DFT results

ZnSnBi2 (I-42d) was studied in DFT-HSE06, where its density of states within about 0.2 eV of the Fermi level equals 0.026 states/eV per atom.
Within DFT-HSE06, β-W (+1.5% biaxial strain in the (001) plane) is found to have a density of states within about 0.2 eV of the Fermi level of 0.261 states/eV per atom, an energy relative to the unstrained cell of 15.67 meV/atom and a mean in-plane stress, positive in tension of 10.18 GPa.
HfSc<sub>2</sub>Te<sub>4</sub> (Cmmm, No. 65) (+2% biaxial strain in the (001) plane, other dimensions held) was studied in r2SCAN+SOC, where its density of states within about 0.2 eV of the Fermi level equals 0.638 states/eV per atom.
CoNi<sub>2</sub>Pd (R3m, No. 160) (+2.4% biaxial strain in the (0001) plane) was studied in DFT-r2SCAN, where its density of states within about 0.2 eV of the Fermi level equals 1.067 states/eV per atom, its mean Fermi velocity equals 3.102 10⁵ m/s, its spin polarisation near the Fermi level equals -70.38 %, its largest spin moment on one atom equals 2.072 μB, its energy relative to the unstrained cell equals 15.99 meV/atom and its mean in-plane stress, positive in tension equals 8.313 GPa.
BiSeZr (Immm, No. 71) (on the lattice of ZrSbSe) was studied in MS-PBEl, where its density of states within about 0.2 eV of the Fermi level equals 0.198 states/eV per atom.
Within r2SCAN-L, InMgPdRu (F-43m, No. 216) (-2.4% biaxial strain in the (111) plane) is found to have a density of states within about 0.2 eV of the Fermi level of 0.418 states/eV per atom, a mean Fermi velocity of 5.566 10⁵ m/s, an energy relative to the unstrained cell of 16.99 meV/atom and a mean in-plane stress, positive in tension of -7.158 GPa.
YTi2N3 (I4/mmm) (at 3 GPa) was studied in rMS-RPBEl, where its density of states within about 0.2 eV of the Fermi level equals 0.395 states/eV per atom.
AuMgSc<sub>2</sub> (P4/mmm, No. 123) was studied in HSE03+SOC, where its density of states within about 0.2 eV of the Fermi level equals 0.564 states/eV per atom and its mean Fermi velocity equals 5.012 10⁵ m/s.
A15 InNb<sub>3</sub> (-1% biaxial strain in the (110) plane) was studied in DFT-HSE06, where its density of states within about 0.2 eV of the Fermi level equals 1.099 states/eV per atom, its energy relative to the unstrained cell equals -1.567 meV/atom and its mean in-plane stress, positive in tension equals 0.043 GPa.
Within MS2, Y3PTe2 (P-3m1) is found to have a density of states within about 0.2 eV of the Fermi level of 0.441 states/eV per atom.
PSr<sub>2</sub> (I4<sub>1</sub>/amd, No. 141) was studied in DFT-HSE06, where its density of states within about 0.2 eV of the Fermi level equals 0.635 states/eV per atom.
TiVMoRu (F-43m) (on the lattice of TiVMoCo) was studied in optB88-vdW, where its density of states within about 0.2 eV of the Fermi level equals 0.738 states/eV per atom and its mean Fermi velocity equals 4.240 10⁵ m/s.
Within optB88-vdW, ordered Sn<sub>0.25</sub>Ge<sub>0.75</sub> (R3m, No. 160) (+1.5% biaxial strain in the (0001) plane) is found to have a density of states within about 0.2 eV of the Fermi level of 0.080 states/eV per atom.
AgCdSc<sub>2</sub> (P4/mmm, No. 123) was studied in SG4, where its density of states within about 0.2 eV of the Fermi level equals 0.983 states/eV per atom and its mean Fermi velocity equals 2.819 10⁵ m/s.
Cd3GeN (Pm-3m) was studied in N12, where its density of states within about 0.2 eV of the Fermi level equals 0.479 states/eV per atom.
Within DFT (LDA), BaLiSi (P6<sub>3</sub>/mmc, No. 194) is found to have a density of states within about 0.2 eV of the Fermi level of 1.515 states/eV per atom.
Ga5As2Sb3 (R-3m) was studied in DFT-r2SCAN, where its density of states within about 0.2 eV of the Fermi level equals 0.455 states/eV per atom.
Within BLYP, SrMgMnPt2 (I-4m2) (remark: not the ground state) is found to have a density of states within about 0.2 eV of the Fermi level of 0.424 states/eV per atom, a spin polarisation near the Fermi level of -28.81 % and a largest spin moment on one atom of 3.830 μB.
Within OFR2, AsBiSb<sub>2</sub>Sc<sub>4</sub> (P2/m, No. 10) (-3.6% biaxial strain in the (001) plane) is found to have a density of states within about 0.2 eV of the Fermi level of 0.180 states/eV per atom.
CoSiTi<sub>4</sub> (I422, No. 97) was studied in DFT-HSE06, where its density of states within about 0.2 eV of the Fermi level equals 0.849 states/eV per atom.
Within DFT-HSE06, Sr2IrRuFe2Sn4 (C222) (on the lattice of Sr2IrRuFe2Ge4) is found to have a density of states within about 0.2 eV of the Fermi level of 0.331 states/eV per atom, a spin polarisation near the Fermi level of 20.40 % and a largest spin moment on one atom of 3.094 μB.
Within DFT-PBEsol, VSiO2 (R-3m) is found to have a density of states within about 0.2 eV of the Fermi level of 0.625 states/eV per atom and a mean Fermi velocity of 3.751 10⁵ m/s.
SeZr<sub>2</sub> (P6<sub>3</sub>/mmc, No. 194) was studied in DFT-PBEsol, where its density of states within about 0.2 eV of the Fermi level equals 0.534 states/eV per atom, its Drude plasma energy (mean over directions) equals 2.091 eV, its Drude plasma energy (in the basal plane) equals 2.289 eV, its Drude plasma energy (along c) equals 1.623 eV, its resistivity times mean free path, ρλ (mean over directions) equals 30.59 10⁻¹⁶ Ω m² and its resistivity times mean free path, ρλ (in the basal plane) equals 27.11 10⁻¹⁶ Ω m².
WPtS3Se (P3m1) was studied in r2SCAN+rVV10, where its density of states within about 0.2 eV of the Fermi level equals 0.150 states/eV per atom.
GaLaPdSi (R3m, No. 160) was studied in optB88-vdW, where its density of states within about 0.2 eV of the Fermi level equals 0.449 states/eV per atom and its mean Fermi velocity equals 5.288 10⁵ m/s.
AlGeSi<sub>2</sub> (Cm, No. 8) (on the lattice of Si2GeSn) was studied in DFT-r2SCAN, where its density of states within about 0.2 eV of the Fermi level equals 0.346 states/eV per atom, its mean Fermi velocity equals 7.794 10⁵ m/s, its Drude plasma energy (mean over directions) equals 6.146 eV and its resistivity times mean free path, ρλ (mean over directions) equals 12.41 10⁻¹⁶ Ω m².
Within WC, As<sub>4</sub>B<sub>2</sub>Ga<sub>3</sub>Sb (Imm2, No. 44) is found to have a density of states within about 0.2 eV of the Fermi level of 0.047 states/eV per atom.
Within OFR2, orthorhombic NiGe (Pnma) is found to have a density of states within about 0.2 eV of the Fermi level of 0.310 states/eV per atom.
CoSiSn (F-43m, No. 216) was studied in r2SCAN+rVV10, where its density of states within about 0.2 eV of the Fermi level equals 0.407 states/eV per atom, its mean Fermi velocity equals 7.041 10⁵ m/s, its Drude plasma energy (mean over directions) equals 5.844 eV and its resistivity times mean free path, ρλ (mean over directions) equals 10.54 10⁻¹⁶ Ω m².
Within DFT-HSE06, IrNTi<sub>2</sub> (R-3m, No. 166) is found to have a density of states within about 0.2 eV of the Fermi level of 0.524 states/eV per atom and a mean Fermi velocity of 5.064 10⁵ m/s.
full-Heusler AlCo<sub>2</sub>Mn was studied in DFT-HSE06 (remark: doubtful: the average over energy may be far from the value at the Fermi level itself, and can even change the other way), where its density of states within about 0.2 eV of the Fermi level equals 0.429 states/eV per atom.
Within r2SCAN+SOC, infinite-layer CaFeO<sub>2</sub> (P4/mmm, No. 123) (on the lattice of CaCuO2) is found to have a density of states within about 0.2 eV of the Fermi level of 0.313 states/eV per atom, a largest spin moment on one atom of 3.281 μB and a largest orbital moment on one atom, in size of 0.022 μB.